Simulation summary

gas-phase reaction MoCp(CO)2(NO) → MoCp(CO)2 + NO
functional: r²SCAN-D4//PBE0-D3(BJ)
remark: not checked against measurements; a ground state's spin is unsure
bond dissociation enthalpy at 298 K: 369.7 kJ/mol

amorphous mixed oxide of indium, gallium and zinc in the atomic proportions 4:2:3, hydroxyl's O at interstitial H (charge +1)
functional: HSE06 on r²SCAN geometries
remark: such values missed their lab check; a learned potential made the glass; some sites aren't minima in HSE06; some sites include a lasting rearrangement of the glass
size of the quadrupole coupling C_Q of ¹⁷O (mean over the 6 sites where it's bonded to 1 In and 2 Zn): 5.49 MHz

HZO (space group Pc, no. 7), Al-for-Hf substitution (Al(Hf)), polar orthorhombic phase, Hf and Zr in alternate (001) planes, charge 0, spin 1/2, about C1 symmetry, nucleus: Zr with 7 O at 2.01 to 2.40 Å, 2.4 Å from the atom with the most spin
functional: HSE06 hybrid DFT
remark: a lower, rearranged state exists; the isotropic part lacks core polarization
axial ⁹¹Zr hyperfine coupling b (A∥ = a + 2b): -0.33 MHz

dissociative electron capture by gaseous SiHF2I to give SiHFI + F⁻
functional: ωB97M-V//ωB97X-D3(BJ)
remark: not checked against measurements
thermochemical threshold energy at 0 K: 3.35 eV

amorphous Ga-Zn oxide (Ga:Zn = 1:1), H atom (neighbours Ga at 1.73 Å (which has 3 O), Zn at 1.84 Å (3 O); nearest O at 2.63 and 2.65 Å) at an O vacancy holding one H (charge 0; as H on metal; the missing O was bonded to 2 Ga and 2 Zn; nearest metals Ga at 1.6 Å, Ga at 1.7 Å, Zn at 2.1 Å, Zn at 2.4 Å and Zn at 2.9 Å)
functional: r2SCAN meta-GGA
remark: a learned potential made the glass; this form is never the stable one in HSE06
net s spin on the atom (in its PAW sphere): 0.067 electrons

silicon-I, complex of In at a substitutional site and Fe at an interstitial site (In(Si)–Fe(i)), charge 0, spin 3/2, about C2v symmetry, nucleus: Si with 4 Si at 2.34 to 2.41 Å and 1 Fe at 2.78 Å, 2.78 Å from the atom with the most spin, mean of 4 alike
functional: HSE06 hybrid DFT
remark: the isotropic part lacks core polarization
isotropic ²⁹Si hyperfine coupling a: -5.21 MHz
axial ²⁹Si hyperfine coupling b (A∥ = a + 2b): 0.46 MHz

amorphous Si3N4 surface with 4.3 NH2 nm⁻² and 4.3 NH nm⁻², reaction N-H* + Mo(NMe2)4 → N-Mo(NMe2)3* + HNMe2 (Mo(NMe2)4 = tetrakis(dimethylamido)molybdenum) at a full inhibitor layer of acetic acid (bound by AcOH + NH2* → C2H3O2* + NH3; 4.3 per nm²), less one molecule per cell,, 1.16 nm² supercell
functional: rev-vdW-DF2//r²SCAN+rVV10
remark: not checked against measurements; its edge-sharing tetrahedra may be unusually reactive; its electronic state is in doubt; one patch of a glass that a learned potential made; the slab has a lower form
reaction energy (from the separated reactants to the adsorbed products): 0.13 eV

0.5 ML Rh/fcc Rh(100) with random lattice-site occupation, mean of 2 realizations, slab cross-section 116 Å²
functional: PBEsol + Boltzmann transport
remark: the same calculation in r2SCAN missed its lab check
diffuseness 1 - p of electron scattering (share of drift momentum lost, 0 if specular): 0.853
added resistivity times thickness per surface of a thick film: 5.72 μΩ cm nm

CH3N(CH3)CH2CHN(CH3)CH3 adsorbed on Ni-terminated δ-Ni2Si(100) (axes b < a < c)
functional: rev-vdW-DF2
remark: this method missed its lab check
formation energy (against CH4(g), NH3(g) and H2(g)): 3.93 eV

vacant O site in amorphous InGaZnO4 (3 K/ps quench), averaged over sites
functional: HSE06 hybrid DFT
remark: a learned potential made the glass; probably too shallow; leaves out levels buried in the valence band, so may be too shallow; some of its traps are shallow in r2SCAN, and may ionise in a larger cell
filled Kohn-Sham defect level relative to the conduction band minimum (charge 0): -1.47 eV

amorphous SiO2 with 4.1 OH per nm², etch step (*O)3SiF + HCl(g) → (*O)2SiClF + *OH (HCl breaking the Si-O back bond), at a site where one Si atom starts bonded to F at 1.59, O at 1.60, O at 1.63, O at 1.63 Å, 1.45 nm² cell
functional: ωB97M-V//r²SCAN+rVV10
remark: r2SCAN+rVV10 missed its lab check on barriers; one patch of a glass that a learned potential made; one site of one small amorphous model; the reference surface relaxed to a lower form; the surface is metastable, as it has a lower form
activation barrier (from the adsorbed state): 1.42 eV
transition-state energy (relative to the separated reactants): 1.05 eV
reverse barrier: 1.56 eV

InAl7N8 (space group Cm, no. 8), Gd-for-In substitution (Gd(In)), ordered alloy
functional: HSE06 hybrid DFT
zero phonon line (electron capture at charge +1): 4.17 eV
relaxation energy (electron capture at charge +1): 0.73 eV
mean phonon energy (electron capture at charge +1): 69 meV
lower bound on the Huang Rhys factor (electron capture at charge +1): 10.6
classical barrier to nonradiative capture (electron capture at charge +1): 4.02 eV
emission peak if radiative (electron capture at charge +1): 3.44 eV

Cu3P (space group P-3m1), r2SCAN structure
functional: LAK
remark: the lattice has imaginary phonons at 295 K in one or more functionals
product ρλ of resistivity and mean free path (constant mean free path, along a): 12.9 ×10⁻¹⁶ Ω m²
product ρλ of resistivity and mean free path (constant mean free path, along c): 18.1 ×10⁻¹⁶ Ω m²
product ρλ of resistivity and mean free path (constant mean free path, from the conductivity's mean over directions): 14.3 ×10⁻¹⁶ Ω m²

amorphous HfO2 with 6.7 OH per nm², H2O adsorbed on a full inhibitor layer of butanethiol (bound by BuSH + OH* → C4H9S* + H2O; 3.3 per nm²), 1.19 nm² cell
functional: transition-state theory on rev-vdW-DF2//r²SCAN+rVV10
remark: r2SCAN+rVV10 missed its lab check on layers' densities and losses; one patch of a glass that a learned potential made
Arrhenius activation energy of molecular desorption (250 °C): 0.42 eV
log10 of the rate constant of molecular desorption in s⁻¹ (150 °C): 11.1
log10 of the rate constant of molecular desorption in s⁻¹ (250 °C): 12.1
log10 of the rate constant of molecular desorption in s⁻¹ (350 °C): 12.7
log10 of the rate constant of molecular desorption in s⁻¹ (450 °C): 13.1

gas-phase Ir(CO)3(NO) fragmentation yielding Ir(CO)2(NO) and CO
functional: B2GP-PLYP-D3(BJ)//ωB97X-D3(BJ)
remark: not checked against measurements
bond dissociation energy at 0 K: 1.74 eV

single Ti adatom on freestanding graphene with a four-atom hole (one C and its three neighbours) passivated by one H per rim atom (6 rim atoms)
functional: HSE06+rVV10 on r²SCAN+rVV10 geometries
remark: the same calculation in r2SCAN+rVV10 missed its lab check
binding energy (at its deepest site, against the free atom, positive if bound): 2.62 eV
energy relative to the free atom (at the transition state for passing through): -2.42 eV
energy relative to an adatom on the pristine sheet (at its deepest site): -1.28 eV
energy relative to an adatom on the pristine sheet (at the transition state for passing through): -1.07 eV

reaction Ru(acac)* → Ru* + acac* on Ru(0001), acac: acetylacetonate
functional: optB88-vdW//rev-vdW-DF2
remark: this method puts whole depositions too far uphill
reaction energy (each species adsorbed separately): -0.07 eV

perovskite CaTiO3:Y,Al (1 Y_Ca + 1 Al_Ti per 8 f.u.), single quasirandom supercell with P1 symmetry at zero stress
functional: r²SCAN+rVV10
remark: not checked against measurements
share of O in the valence band edge: 0.94
share of Ti in the conduction band edge: 0.94
share of O in the conduction band edge: 0.05

tungsten (space group Im-3m, no. 229), Se on W's site at the coherent twin boundary on (112)
functional: r2SCAN meta-GGA
remark: not checked against measurements
segregation energy (on the site nearest the fault plane, negative if bound): -0.253 eV
segregation energy (on the lowest site near the fault, negative if bound): -0.675 eV

gas-phase reaction Si(CH3)3(N(CH3)2) + Si(CH3)(OSiH3)3 → Si(CH3)4 + Si(OSiH3)3(N(CH3)2), second reactant: a molecular model of a methyl; surface modeled: a low-k organosilicate
functional: transition-state theory with Eckart tunneling on r²SCAN-D4//ωB97X-D3(BJ)
remark: not checked against measurements
log10 of the rate constant in cm³ molecule⁻¹ s⁻¹ (100 °C, high-pressure limit): -50.4
log10 of the rate constant in cm³ molecule⁻¹ s⁻¹ (200 °C, high-pressure limit): -43.6
log10 of the rate constant in cm³ molecule⁻¹ s⁻¹ (300 °C, high-pressure limit): -39.2
log10 of the rate constant in cm³ molecule⁻¹ s⁻¹ (400 °C, high-pressure limit): -36.0

first transition state for Si-N bond cleavage by F⁻ in the SiBN cluster model Si(OH)3-NHBH2 in water, 3 further explicit waters, etchant at 1 mol/L, associative path; at this point: Si-F forms
functional: ωB97M-V/SMD//B3LYP-D4
Si-N Wiberg bond order (bond to the leaving group): 0.66
intrinsic atomic orbital charge on the central Si: 1.88 e
intrinsic atomic orbital charge on the leaving N: -0.96 e
Si-F Wiberg bond order (forming bond): 0.23

gaseous CoF2(NH2)⁺, sextet, cation of: amidodifluorocobalt
functional: PBE0-D3(BJ)//ωB97X-D3(BJ)
remark: the quartet is spin-contaminated, so the true gap may differ much; a ground state's spin is unsure
electronic energy of the quartet relative to the sextet: 0.11 eV

Y in place of Al paired with O in place of N at the 180° domain wall on (11-20) in wurtzite AlN, the armchair inversion boundary, charge +1, defect at (0.333, 0.667, 0) and (-0.333, 0.333, 0) of the non-polar parent's cell, one defect per 107 Å² of wall
functional: HSE06 on r²SCAN+rVV10 geometries
remark: not checked against measurements; uncorrected for its images' field, which can attract the wall
binding energy to the wall (positive if they attract): 0.124 eV
size of its energy difference between the two domains: 0.000 eV

an interstitial H2 molecule in amorphous In-Zn oxide (In:Zn = 1:2), mean over sites beside voids
functional: r2SCAN meta-GGA
remark: a learned potential made the glass; not checked against measurements
lowest single-hop barrier (charge 0, from H2 to one H on metal and a hydroxyl): 0.38 eV
lowest single-hop barrier (charge 0, H2 moves to another place): 1.11 eV

gaseous SiCl3(dmae)⁺, doublet, cation of: trichloro(2-dimethylaminoethoxy)silane
functional: ωB97X-D3(BJ)
shortest Si-Cl distance (center to ligand): 2.005 Å
longest Si-Cl distance (center to ligand): 2.032 Å
Si-O distance: 1.640 Å
Si-N distance: 4.074 Å
smallest Cl-Si-Cl angle: 109 degrees
largest Cl-Si-Cl angle: 113 degrees

polar orthorhombic (Pca21) Hf0.5Zr0.5O2 with Ni on 6.25% of the cation sites and compensating vacancies on 3.12% of the O sites, stress-free, one quasi-random Hf15Zr15Ni2O62 cell, single domain, axis 1 the long one and 3 along the polarization as counted from fluorite
functional: HSE06 hybrid DFT
remark: not checked against measurements
elastic constant C44: 79 GPa
elastic constant C55: 73 GPa
elastic constant C66: 102 GPa

amorphous Al2O3 surface bearing 7.2 OH groups per nm², reaction SiMe3(OMe) → SiMe3* + OMe* (SiMe3(OMe) = methoxytrimethylsilane), 1.11 nm² supercell
functional: optB88-vdW//r²SCAN+rVV10
remark: not checked against measurements; one patch of a glass that a learned potential made; the product is barely a minimum; the slab has a lower form
reaction energy (from the separated reactants to the adsorbed products): -0.14 eV

the Σ9 (114)[1-10] symmetric tilt grain boundary in bcc Fe
functional: r2SCAN meta-GGA
remark: r2SCAN probably overstates its magnetism
shortest Fe-Fe distance: 2.35 Å

CsCl-type RhBe, single-crystalline, specularity parameter p = 0, average over crystal orientations
functional: r²SCAN + a Boltzmann size-effect model
remark: not checked against measurements; its bulk resistivity comes from a calculation that missed its lab check
thin-film resistivity at 295 K (5 nm thick): 11.3 μΩ cm
thin-film resistivity at 295 K (10 nm thick): 8.67 μΩ cm
thin-film resistivity at 295 K (20 nm thick): 7.27 μΩ cm
thin-film resistivity at 295 K (50 nm thick): 6.46 μΩ cm

ferroelectric lithium tantalate (space group R3c, no. 161), Na-for-Ta substitution (Na(Ta))
functional: DD-RSH-CAM
remark: this charge state isn't settled
distance from the Na atom to its nearest neighbour, O (charge +4): 2.15 Å
displacement of the Na atom from the lattice site (charge +4): 0.74 Å
distance from the Na atom to its nearest neighbour, O (charge +3): 2.09 Å
displacement of the Na atom from the lattice site (charge +3): 0.76 Å
distance from the Na atom to its nearest neighbour, O (charge -1): 2.08 Å
displacement of the Na atom from the lattice site (charge -1): 0.41 Å

extra Cu atom in organosilicate glass (SiCOH) with CH2 as a quarter of its bridges, q = +2, EF = Eg/2 above the VBM, average of the lowest-energy sites of all cells
functional: HSE06 on r²SCAN geometries
remark: not checked against measurements; the glass is a bond-switching model; an electronic state is unsure; this method may prefer other sites
solution energy (against a free Cu atom): 2.47 eV

SiH4 (solid), molecular crystal, space group P212121, 4 formula units per primitive cell, hypothetical packing copied from the Ge analogue
functional: rev-vdW-DF2
remark: the crystal has an imaginary mode
shortest intermolecular Si-Si contact: 4.10 Å
shortest intermolecular Si-H contact: 3.27 Å
shortest intermolecular H-H contact: 2.63 Å